First-principles data

TiN(100) (bare) versus OH-terminated a-Al2O3 at 7.2 per nm², initial uptake of bis(ethylbenzene)molybdenum after the inhibitor pyridine (100 Pa; a full layer wherever it stays), 10 Pa precursor partial pressure by transition-state theory on r2SCAN+rVV10 (no better than guessing on published processes) (remark: this method missed its lab check on sticking probabilities; first steps on ideal surfaces, not a film's selectivity; one patch of a glass that a learned potential made; the slab has a lower form; this approach missed its lab check on selectivity; uptake on Al2O3 may be too low; uptake on TiN(100) is rough) -> log10 of the uptake rate on TiN(100) over that on Al2O3 (150 °C) -18.4